Computed values

## Pb3SSeTe [P3m1], neutral Se-on-Pb antisite (next to 3 S and 3 Se), 24-atom cell, from the pure elements
GGA-PBE results
remark: doubtful: it includes the strain energy of another functional's geometry
defect formation energy: 2.17 eV

## Mg3CdZn2O6 [P3m1], neutral magnesium vacancy (V_Mg) (site 3 of 3), 36-atom cell, chemical potentials of the pure elements
SevenNet-0 (machine-learned potential) results
defect formation energy: 7.60 eV

## ordered Sn0.5Ge0.25Si0.25O2 [C2/m], neutral antisite germanium on the tin sublattice (Ge_Sn), 36-atom cell, chemical potentials of the pure elements
LDA results
remark: doubtful
defect formation energy: -0.19 eV

## trinickel tetrasulfide [Fd-3m], neutral sulfur vacancy (V_S), 28-site supercell, μ_S at the S-rich limit
GGA-PBE results
defect formation energy: 1.07 eV

## CsNbWO6 [Imma], neutral W vacancy, 36-atom cell, from the pure elements
r²SCAN results
remark: doubtful: it includes the strain energy of another functional's geometry
defect formation energy: 19.75 eV

## HfGeZrTiO8 [C2], neutral interstitial copper atom (Cu_i), 24-atom cell, chemical potentials of the pure elements
MACE-MPA-0 (machine-learned potential) results
defect formation energy: 3.74 eV

## K2TaNbO6 [Amm2], neutral O interstitial, 30-atom cell, from the pure elements
WC results
remark: doubtful: it includes the strain energy of another functional's geometry
defect formation energy: 1.30 eV

## GeSi3C3Sn [P3m1], neutral antisite tin on the germanium sublattice (Sn_Ge), 32-atom cell, chemical potentials of the pure elements
LAK results
remark: doubtful: it includes the strain energy of another functional's geometry
defect formation energy: 2.23 eV